Simulation summary

HfO₂ (polar orthorhombic Pca2₁) doped with Cd on 6.25% of the cation sublattice and charge-balanced by vacancies on 3.12% of O sites (zero external stress, single Hf₃₀Cd₂O₆₂ SQS cell, concerted ferroelectric switching by O migration across the cation layers via Pbcm) was studied in HSE06 on r2SCAN+rVV10 geometries (remark: not checked against measurements), where its switching barrier equals 179.9 meV per formula unit.
Within scalar-relativistic Hartree-Fock, an isolated neutral P–Ba atom pair (state: lowest found, energy reference: free atoms) (remark: not checked against measurements) is found to have an interaction energy (0.25 Å apart) of 8720.3 eV, an interaction energy (0.3 Å apart) of 5806.4 eV, an interaction energy (0.35 Å apart) of 3935.0 eV, an interaction energy (0.4 Å apart) of 2758.0 eV, an interaction energy (0.45 Å apart) of 2005.4 eV and an interaction energy (0.5 Å apart) of 1506.4 eV.
The etch step (*F)(*O)TiF3 → the surface without it + TiF4(g) (TiF4 leaving; once the site has reacted with 4 HF) on anatase TiO₂(101) without adsorbates (surface area of 1.16 nm² per cell) was studied in RPBE//r2SCAN+rVV10 (remark: not checked against measurements), where its reaction energy (to the separated products) equals 0.14 eV.
SbBr3 adsorbed on bare Cu(111) (coverage 1.14 per nm², intact) was studied in r2SCAN+rVV10 (remark: at best metastable, as a reacted form is lower in r2SCAN+rVV10), where its deformation energy of the surface equals 0.03 eV, its deformation energy of the adsorbate equals 0.38 eV, its interaction energy of the deformed adsorbate and surface equals -1.47 eV, its nonlocal dispersion term of the adsorption energy equals -0.64 eV, its zero-point energy change on adsorption equals -0.01 eV and its highest harmonic wavenumber of the adsorbate equals 171 cm-1.
Within PBE0-D3(BJ)/SMD//B3LYP-D4, HF-induced Si–C bond scission in SiF₃–CH₃ (low-k OSG cluster model) in water (6 additional explicit H₂O, etchant at 1 mol L⁻¹, alternative pathway (associative) rather than the lowest found) (remark: this method missed its lab check) is found to have a Gibbs energy barrier at 25 °C (largest rise from the reactants or any minimum reached first) of 147.0 kJ/mol.
The band of the antisymmetric C-H stretch of CH3 bonded to N (the lower in wavenumber of 2 such; 4 modes per cell) at the reacting site after the step Hf(NMe2)4 → Hf(NMe2)3* + NMe2* on clean Ru(0001) surface (in-plane cell area of 1.0 nm²) was studied in rev-vdW-DF2 (remark: such values missed their lab check in r2SCAN+rVV10; the product may have lower forms), where its harmonic wavenumber (intensity-weighted mean) equals 2866 cm-1.
the reaction Mo(OH)* + H* → Mo* + H₂O* on Si-terminated tetragonal MoSi₂(112) was studied in optB88-vdW//rev-vdW-DF2 (remark: the same calculation in rev-vdW-DF2 missed its lab check; the saddle is only one stage's, and another may be higher; DFT didn't follow the whole path), where its activation barrier from the separately adsorbed reactants equals 1.78 eV.
Tetrakis(dimethylamido)hafnium adsorbed on a full inhibitor layer of trimethoxy(propyl)silane (bound by Si(nPr)(OMe)3 → SiC5H13O2* + CH2O* + ½ H2; 2.0 per nm²) on bare W(110) (1.48 nm² cell) was studied in transition-state theory on rev-vdW-DF2//r2SCAN+rVV10 (remark: not checked against measurements; the inhibitors move aside, over an unknown barrier; with estimated vibrations), where its log10 of the rate constant of molecular desorption in s⁻¹ (150 °C) equals 11.7.
Within transition-state theory on HSE06-D3(BJ)//r2SCAN+rVV10, the reaction O-H* + Ru(tmm)(CO)3 → O-Ru(CO)3(tmm·H)* (Ru(tmm)(CO)3 = tricarbonyl(trimethylenemethane)ruthenium) on hydroxylated m-ZrO₂(-111) with 4.5 bridging OH/nm² (10 Pa gas pressure, 1.33 nm² cell) (remark: r2SCAN+rVV10 missed its lab check on sticking probabilities; a lower path may exist; the product can fall back, so it assumes a further step that takes 1 s; with estimated vibrations) is found to have a log10 of the net rate per site in s⁻¹, ignoring competing reactions (150 °C) of -6.5, a log10 of the net rate per site in s⁻¹, ignoring competing reactions (250 °C) of -7.9, a log10 of the net rate per site in s⁻¹, ignoring competing reactions (350 °C) of -8.7 and a log10 of the net rate per site in s⁻¹, ignoring competing reactions (450 °C) of -9.4.
Within DFT (PBEsol), a 4-atom In cluster on α-cristobalite SiO2(101) with 4.9 single silanols per nm² (lowest form found, unreacted with the surface) (remark: the same calculation in r2SCAN+rVV10 missed its lab check; a larger cell may hold a lower, longer shape; the flat form isn't level) is found to have a binding energy per atom against isolated adatoms (positive if bound) of 0.92 eV, a binding energy per atom against free atoms (positive if bound) of 1.52 eV and an energy to split into adsorbed clusters of 2 and 2 atoms of 2.06 eV.
A C atom (bonded to 2 H, O and C) of gaseous ethanol (EtOH) (molecule in isolation) was studied in HSE06 ΔSCF on r2SCAN+rVV10 geometries, where its core-level C 1s binding energy (from the vacuum level, calibrated to one measured line) equals 292.38 eV and its core-level C 1s binding-energy shift (relative to C bonded to 4 H in gaseous CH4) equals 1.54 eV.
Within r2SCAN+rVV10, polar orthorhombic (Pca21) Hf0.5Zr0.5O2 with Bi on 12.5% of the cation sites and compensating vacancies on 3.12% of the O sites (stress-free, one quasi-random Hf14Zr14Bi4O62 cell, uniform polarization reversal with the polar and spacer layers swapping roles) (remark: this method missed its lab check; real films switch at far lower fields) is found to have an intrinsic coercive field from the path's steepest slope (forward) of 11.1 MV/cm and an intrinsic coercive field from the path's steepest slope (backward) of 2.5 MV/cm.
Within DFT (r2SCAN), Co_i at the interstitial-type Frank partial in Si in Fd-3m, no. 227 (Burgers vector 1/3⟨111⟩, line along ⟨110⟩, fault plane (111), core structure: 5/7 ring, with every atom fourfold, one defect per 15.4 Å of line) is found to have a distance from Co to its nearest atom (at the core, charge 0) of 2.19 Å, a Löwdin charge of Co (at the core, charge 0) of 0.46 e, a Hirshfeld moment of Co (at the core, charge 0) of 0.68 μB, a distance of its best site from the core's centre (charge 0) of 1.9 Å and an excess Voronoi volume of its best site in the clean core (charge 0) of -1.9 %.
Within CCSD(T)//ωB97X-D3(BJ), the gas-phase dissociative ionization e⁻ + HNEtMe → C2H5⁺ + NHMe + 2 e⁻ (parent molecule: ethylmethylamine) is found to have a thermochemical threshold energy at 0 K of 11.55 eV.
Within r2SCAN+rVV10, a free-standing (100) film of 4 cation layers cut from rock salt (Fm-3m) GaN (bare) (remark: not checked against measurements) is found to have a surface stress along the cell's 2.98 Å edge (positive if tensile) of 4.28 N/m, a surface stress perpendicular to the cell's 2.98 Å edge (positive if tensile) of 4.27 N/m and a magnitude of the shear surface stress along the cell's 2.98 Å edge of 0.00 N/m.
gaseous MoCp2(OH)2 (name: bis(cyclopentadienyl)dihydroxomolybdenum) was studied in r2SCAN-D4//ωB97X-D3(BJ) (remark: not checked against measurements), where its vertical ionization energy equals 6.33 eV and its adiabatic ionization energy equals 5.98 eV.
Within r2SCAN+rVV10, Hf₀.₅Zr₀.₅O₂ (polar orthorhombic Pca2₁) doped with Gd on 6.25% of the cation sublattice and charge-balanced by vacancies on 1.56% of O sites (epitaxial constraint: polar phase (111), biaxial strain -3%, orientation of lowest energy for this phase, 1 SQS, Hf₁₅Zr₁₅Gd₂O₆₃) is found to have an effective coordination number of Gd of 6.4, a mean bond length of Gd of 2.272 Å, an effective coordination number of Hf of 6.7, a mean bond length of Hf of 2.109 Å, an effective coordination number of Zr of 6.6 and a mean bond length of Zr of 2.120 Å.
the gas-phase reaction CH3N(CH3)CHCH2 → CH3N(CH2)CHCH2 + H was studied in CCSD(T)//PBE0-D3(BJ) (remark: not checked against measurements), where its reaction enthalpy at 298 K equals 379.8 kJ/mol.
one Cs atom on unsupported monolayer h-BN with a four-atom pore (one B and its three neighbours missing) (at the saddle point for penetration through the sheet) was studied in r2SCAN+rVV10, where its distance from the sheet's mid-plane equals 0.00 Å, its Bader charge of Cs equals 0.60 e, its Hirshfeld moment of Cs equals 0.13 μB, its net spin moment equals 1 μB, its shortest Cs-B distance equals 2.49 Å and its shortest Cs-N distance equals 2.74 Å.
Within one-shot HSE06 on r2SCAN+rVV10 orbitals and geometries, free-standing α-Al₂O₃ in the corundum structure (R-3c, (11-20) slab, thickness = 6 cation layers) (indexed with a = 4.8 Å, b = 4.8 Å, c = 13.0 Å, coverage of 4 H₂O per 36 Å² on each surface) (remark: this method missed its lab check; some molecules are loosely bound and turn easily; sensitive to the arrangement of H; the k-mesh can miss a band edge) is found to have an ionisation energy (from the bulk band edge, face with the higher vacuum level) of 7.65 eV and an ionisation energy (from the bulk band edge, face with the lower vacuum level) of 7.13 eV.
Within DFT (PBEsol), adsorbed H* on the (111) facet of Pt in Fm-3m, no. 225 (unreconstructed stepped (332) surface with 12.8 Å wide terraces separated by close-packed, {111}-microfaceted B steps, one H every 8.3 Å along the step direction) (remark: not checked against measurements; the binding is too near zero to tell its sign) is found to have a binding energy to the step (from its best terrace site to its best step site, positive if it gathers at steps) of 0.04 eV, a change in the step energy per length (on moving the H from the terrace to the step) of -5 meV/Å, a log10 of the ratio of its best step site's occupancy to its best terrace site's (dilute Boltzmann estimate at 25 °C) of 0.7, a log10 of the ratio of its best step site's occupancy to its best terrace site's (dilute Boltzmann estimate at 200 °C) of 0.5 and a log10 of the ratio of its best step site's occupancy to its best terrace site's (dilute Boltzmann estimate at 400 °C) of 0.3.
Within r2SCAN+rVV10, polar orthorhombic (Pca21) ZrO2 with Y on 6.25% of the cation sites and Ta on 6.25% of the cation sites ((001) film at -2% biaxial strain, one quasi-random Zr28Y2Ta2O64 cell) is found to have a mean Bader charge of Y of 2.24 e, a mean Bader charge of Zr of 2.69 e, a mean Bader charge of Ta of 3.04 e and a mean Bader charge of O of -1.34 e.
Within rev-vdW-DF2, S-substitutional Ag in freestanding ML 2H-MoS₂ (remark: such values missed their lab check) is found to have a transition level above valence band (+1/0) of 0.63 eV, a transition level below conduction band (+1/0) of 1.10 eV, a transition level relative to the vacuum level (+1/0) of -5.53 eV, a transition level above valence band (0/-1) of 1.61 eV, a transition level below conduction band (0/-1) of 0.12 eV and a transition level relative to the vacuum level (0/-1) of -4.55 eV.
Ga-O bond breaking by HCl(aq) in Ga₂O₃ modeled as a Ga(OH)₂(H₂O)-OGa(OH)₂(H₂O) cluster (3 additional explicit water molecules, 1 M preassociated etchant, incoming ligand binds to the metal first) was studied in ωB97M-V/C-PCM//B3LYP-D4 (remark: this method missed its lab check; includes the metal's uptake of water; the metal may hold too few waters; forms with a further bridge, which can be much lower, were left out), where its Gibbs energy of the reactant complex relative to the separated reactants (25 °C) equals -42.0 kJ/mol, its Gibbs energy of the first transition state relative to the separated reactants (Ga-Cl forms, 25 °C) equals -13.7 kJ/mol, its Gibbs energy of the intermediate relative to the separated reactants (with the bond whole and a new group other than water on the metal, 25 °C) equals -61.9 kJ/mol, its Gibbs energy of the second transition state relative to the separated reactants (Ga-O breaks, 25 °C) equals -36.1 kJ/mol and its Gibbs energy of the product complex relative to the separated reactants (25 °C) equals -36.4 kJ/mol.
Within r2SCAN+rVV10, the reaction SiH2CH3* + H* → SiH2* + CH4(g) (elimination from an adsorbed fragment; the group's CH3 leaves with the other site's H) at two bonded surface atoms (Ge-SiH2CH3 and Ge-H) on otherwise saturated H/Si(110) surface (in-plane supercell area of 1.25 nm²) is found to have a zero-point correction to the activation barrier (from the start of the path) of -0.09 eV.
the aqueous cleavage of the Si-H bond of Si(OSiH3)3-H (a cluster model of silicon's native oxide) by H3PO4 (3 further explicit waters, etchant at 1 mol/L, associative path) was studied in ωB97M-V/SMD//B3LYP-D4 (remark: this method missed its lab check; in ωB97M-V/SMD it lies below a neighboring minimum, so is no barrier from that side), where its Gibbs energy of the first transition state relative to the separated reactants (Si-O forms and H transfer, 25 °C) equals 66.5 kJ/mol.
Me-amd loss from adsorbed Al(Me-amd)(C₂H₅)₂, giving Al(C₂H₅)₂* + Me-amd*, on Al/Co-terminated CoAl(110) (Me-amd: N,N'-dimethylacetamidinate) was studied in harmonic transition-state theory on RPBE//rev-vdW-DF2, where its log10 of the backward rate constant in s⁻¹ (300 °C, per site at unit coverages) equals 8.2 and its log10 of the reaction probability per collision from the gas (300 °C) equals -11.7.
Si2 V1(11-21) in P6₂22, no. 180 (outer planes as cut: VSi2/VSi2/VSi/Si at depths of 0.0/0.4/0.7/0.8 Å) was studied in rev-vdW-DF2 (remark: not checked against measurements), where its surface energy equals 2.1 J/m2.
Within ωB97X-D3(BJ), gaseous InMeI2 (name: diiodo(methyl)indium) is found to have a Hirshfeld charge on the In atom of 0.50 e, a Hirshfeld charge on the methyl ligand of -0.12 e and a Hirshfeld charge on each I atom of -0.19 e.
gaseous Ir(allyl)(CO) (name: (allyl)(carbonyl)iridium) was studied in ωB97M-V//ωB97X-D3(BJ), where its Ir 5d share of the orbital emptied by vertical ionization equals 82 %, its Ir 6s share of the orbital emptied by vertical ionization equals 13 % and its root-mean-square radius of the orbital emptied by vertical ionization equals 1.3 Å.
hydrogen interstitial in a-Ga₂O₃ (simulation cell of 180 atoms, sample ID 6) was studied in HISS + transition-state theory with r2SCAN prefactors (remark: a learned potential made the glass; the activation energy is too high, to judge by measurements; the highest saddle's energy is only estimated), where its log10 of the defect's diffusivity in cm²/s (at 100 °C, Fermi level at the conduction band minimum, with trapping at charge -1) equals -28.9, its log10 of the defect's diffusivity in cm²/s (at 200 °C, Fermi level at the conduction band minimum, with trapping at charge -1) equals -23.2, its log10 of the defect's diffusivity in cm²/s (at 300 °C, Fermi level at the conduction band minimum, with trapping at charge -1) equals -19.5 and its log10 of the defect's diffusivity in cm²/s (at 400 °C, Fermi level at the conduction band minimum, with trapping at charge -1) equals -16.9.
An In atom (bonded to 6 O; 3.90 Å from the defect) at an O vacancy holding one H (charge +1; as H on metal; the missing O was bonded to 1 In, 1 Ga and 2 Zn; nearest metals Zn at 1.7 Å, Zn at 1.8 Å, Ga at 2.1 Å, In at 3.0 Å and Zn at 3.2 Å) in a-InGaZnO₄ (cooling rate 3 K/ps) was studied in DFT (r2SCAN) (remark: such values missed their lab check, which had only other elements; a learned potential made the glass; includes a lasting rearrangement of the glass), where its quadrupole coupling C_Q of ¹¹⁵In equals -215 MHz and its field-gradient asymmetry η equals 0.58.